First-principles data

We ran PBEsol on r2SCAN+rVV10 geometries on a free-standing (001) slab of polar orthorhombic (Pca21) ZrO2 with 6 cation layers (polar axis ∥ c, per 1×2 cell of 53 Å²: 2 OH⁻ on the positive face, 2 H⁺ on the negative face, 1 Be-for-Zr substitutions, 1 O vacancy, with Be in the surface cation layer at the positive end of the polarization) (remark: not checked against measurements; includes a lasting rearrangement of the host) and found that its solution energy per Be from wurtzite-type (B4) BeO, precipitating monoclinic ZrO2 is 0.858 eV per Be.